Simulation summary

compound & symmetry & case & functional & formation energy [eV] \\
\hline
Zr$_{2}$V$_{3}$Ir & P6$_{3}$/mmc & neutral vanadium antisite on the Ir site, 36-site supercell, all Δμ = 0 relative to the elemental phases & r²SCAN & 2.76 \\